First-principles data

crystal, space group, system, functional, remark, result
monoclinic ZrO2, -, "niobium-for-zirconium substitution adjacent to a nitrogen-for-oxygen substitution, charge -1, spin 1/2, on the O site with 4 Zr at a mean 2.21 Å, about C1 symmetry, nucleus: O with 3 Zr at 2.16 to 2.26 Å and 1 Nb at 2.20 Å, 2.2 Å from the atom with the most spin", r2SCAN on HSE06 geometries, -, nuclear quadrupole coupling constant of ¹⁷O -0.98 MHz; local spin population from Voronoi analysis 0.036 electrons
MgZnO2 (Pmc21) with Al on 3.12% of the Mg sites (6.6×10²⁰ cm⁻³), -, "ordered alloy, periodic array of neutral dopants, at the undoped r2SCAN lattice, no spin-orbit coupling", TASK on r2SCAN geometries, the same calculation in HSE06 missed its lab check, optical band gap widening of the undoped host with the same number of electrons in the rigid-band model 0.695 eV; rigid-band electron optical effective mass of the undoped host at equal carrier density 0.459 m_e; unscreened Drude plasma frequency of the pure host with equivalent rigid-band electron doping 1.41 eV
Ru2Al3, "I4/mmm, no. 139", "dissolved Mn, chemical-potential range limited by precipitation of the pure elements or by vacancies forming spontaneously, without other compounds as competing phases", r2SCAN, this method missed its lab check; this route is in doubt, "equilibrium E_a for Ru-vacancy-assisted diffusion from the ground-state site, Ru-rich 6.99 eV; activation energy for Al-vacancy-mediated diffusion at equilibrium under Ru-rich conditions, referenced to the most stable site 2.91 eV; activation energy for Ru-vacancy-mediated diffusion at equilibrium under Al-rich conditions, referenced to the most stable site 3.95 eV; equilibrium E_a for Al-vacancy-assisted diffusion from the ground-state site, Al-rich 6.26 eV"
AbA BcB-stacked Janus bilayer MoSSe (Se-Mo-S/S-Mo-Se), -, "biaxially strained by +2%, stacking written from the bottom layer up, anion sites capitalized", LDA, not checked against measurements, vertical distance between the nearest atomic planes of adjacent layers 2.810 angstrom; potential step (top vacuum minus bottom vacuum) -107.9 mV; interlayer shear mode (SM) frequency for rigid layers 23.5 cm^-1; LB mode frequency (rigid-layer approximation) 36.2 cm^-1; valence-band splitting Δ_v(K) between the two highest bands 114 meV; average electrostatic potential at the top-layer atoms relative to the bottom-layer atoms -105.8 mV
an extra Re atom in amorphous Hf41Si11N48, -, "relaxed from the largest voids, mean over sites", r2SCAN, a learned potential made the glass, "net atomic charge of Re at its resting site from Bader analysis -0.59 e; atomic volume of Re at its relaxed site from Bader analysis 22.1 Å³; m_Re at the local minimum 0 μB; shortest Re–X distance (X = any atom), relaxed geometry 2.13 angstrom"
"fluorinated monoclinic HfO2(001), with 7.6 bridging F per nm², after adsorbing 1.9 HF per nm²", -, "removal of one surface atom as H2O(g), 1.05 nm² cell", RPBE//r2SCAN+rVV10, not checked against measurements; an upper bound; the starting surface has a lower form, "energy cost of removal at the easiest site found, with any ligands abstracted from the surface 1.07 eV"
clean GaP(110) surface, -, "etch step PF3(g) → F (on 1 Ga) + PF2 (on 1 P) (PF3 breaking its P-F bond), periodic surface cell, 1.25 nm² in area", ωB97M-V//r2SCAN+rVV10, not checked against measurements, energy barrier from the adsorbed state 0.70 eV; TS energy relative to separated reactants 0.25 eV; reverse activation energy 0.47 eV; overall energy barrier (largest energy rise from any state to any later state) 0.70 eV
gas-phase silylation Ti(N(CH3)2)2Cl2 + Si2H6 → Ti(N(CH3)2)(SiH3)Cl2 + SiH3N(CH3)2, -, -, ωB97X-D3(BJ), -, "Ti-Si bond length in the first product (bond formed by the reaction) 2.51 angstrom; Mayer bond index for the Ti-Si bond formed in the first product 0.96; Hirshfeld charge of Ti in the first product 0.37 e; Si-N bond length in the second product (bond formed by the reaction) 1.72 angstrom; second-product Mayer bond order for the newly created Si–N bond 1.11; q(Si) (Hirshfeld, second product) 0.34 e"